Computed values

We ran DFT (r2SCAN) on a neutral O vacancy in Na3Sr2TaO6 (Fddd) (O-rich) and found that its defect formation energy is 6.54 eV.
When the point defect V_In^{×} in InNaS2 (#166) (In-rich regime) is calculated with DFT (r2SCAN), the defect formation energy is 5.31 eV.
When the point defect V_Cu^{×} in chalcopyrite CuInSe2 (Cu-rich regime) is calculated with DFT (r2SCAN), the defect formation energy is 0.43 eV.
We ran r2SCAN+rVV10 on a neutral Se vacancy in CdZn3Se4 (P-43m) (Se-rich) and found that its defect formation energy is 3.38 eV.
When the point defect V_Hg^{×} in ordered Mg0.5Hg0.5Se (#122) (Hg-rich regime) is calculated with r2SCAN+rVV10, the defect formation energy is 2.80 eV.
We ran DFT (r2SCAN) on the point defect V_Mg^{×} in Au2In2Mg (#59) (Mg-rich regime) and found that its defect formation energy is 1.52 eV.
When the point defect V_Cu^{×} in AgCuNd (#12) (Cu-rich regime) is calculated with DFT (r2SCAN), the defect formation energy is 0.63 eV.
When the point defect V_Mn^{×} in MnPt5Sb (#123) (Mn-rich regime) is calculated with DFT (r2SCAN), the defect formation energy is 2.96 eV.
When the point defect V_N^{×} in BCa2N (#63) (N-rich regime) is calculated with DFT (r2SCAN), the defect formation energy is -0.33 eV.
When the point defect V_Al^{×} in AlHf3N2 (#194) (Al-rich regime) is calculated with DFT (r2SCAN), the defect formation energy is 3.85 eV.
When the point defect V_N^{×} in N2ScZr (#194) (N-rich regime) is calculated with DFT (r2SCAN), the defect formation energy is 3.90 eV.
We ran DFT (r2SCAN) on the point defect V_O^{×} in CaO6Sr2W (#14) (O-rich regime) and found that its defect formation energy is 6.44 eV.
When the point defect V_In^{×} in Bi2In2Se5 (#164) (In-rich regime) is calculated with r2SCAN+rVV10, the defect formation energy is 2.22 eV.
When the point defect V_Se^{×} in GaPr2Se (#63) (Se-rich regime) is calculated with DFT (r2SCAN), the defect formation energy is 4.93 eV.
When the point defect V_Se^{×} in As2Se2Te (#14) (Se-rich regime) is calculated with r2SCAN+rVV10, the defect formation energy is 1.00 eV.
We ran DFT (r2SCAN) on the point defect V_O^{×} in IrO3 (#167) (O-rich regime) and found that its defect formation energy is 1.93 eV.
We ran r2SCAN+rVV10 on the point defect V_Ga^{×} in BiGaSn2 (#122) (Ga-rich regime) and found that its defect formation energy is 0.91 eV.
When the point defect V_Sn^{×} in AgBaInSn2 (#107) (Sn-rich regime) is calculated with r2SCAN+rVV10, the defect formation energy is 1.08 eV.
We ran DFT (r2SCAN) on the point defect V_Pd^{×} in LaPbPd (#189) (Pd-rich regime) and found that its defect formation energy is 1.45 eV.
We ran DFT (r2SCAN) on the point defect V_N^{×} in CuN2Zr4 (#63) (N-rich regime) and found that its defect formation energy is 4.33 eV.
When a neutral B vacancy in LaB2O4F (Pbca) (B-rich) is calculated with DFT (r2SCAN), the defect formation energy is 8.86 eV.
We ran r2SCAN+U on the point defect V_O^{×} in Bi3Fe4LaO12 (#6) (O-rich regime) and found that its defect formation energy is 3.70 eV.
We ran DFT (r2SCAN) on the point defect V_N^{×} in ErN2Nb (#194) (N-rich regime) and found that its defect formation energy is 4.49 eV.
We ran r2SCAN+rVV10 on the point defect V_Se^{×} in AgCd2InSe4 (#121) (Se-rich regime) and found that its defect formation energy is 2.49 eV.
When the point defect V_Te^{×} in Ag2BaTe2 (#62) (Te-rich regime) is calculated with r2SCAN+rVV10, the defect formation energy is 2.00 eV.
When a neutral Mg vacancy in SrMg2Au (Cmcm) (Mg-rich) is calculated with DFT (r2SCAN), the defect formation energy is 1.19 eV.
When a neutral O vacancy in BaPbGeO4 (P212121) (O-rich) is calculated with DFT (r2SCAN), the defect formation energy is 3.73 eV.
When the point defect V_Ho^{×} in HoPtSn (#189) (Ho-rich regime) is calculated with DFT (r2SCAN), the defect formation energy is 3.66 eV.
We ran r2SCAN+rVV10 on the point defect V_S^{×} in ordered Bi2Te1.5S1.5 (#160) (S-rich regime) and found that its defect formation energy is 1.85 eV.
We ran DFT (r2SCAN) on a neutral Ca vacancy in Ca2Pd2Ga (C2/c) (Ca-rich) and found that its defect formation energy is 2.50 eV.
When the point defect V_Ni^{×} in As2NiRb2 (#63) (Ni-rich regime) is calculated with r2SCANh, the defect formation energy is 1.09 eV.
We ran r2SCAN+rVV10 on the point defect V_Se^{×} in AgInSeTe (#24) (Se-rich regime) and found that its defect formation energy is 2.17 eV.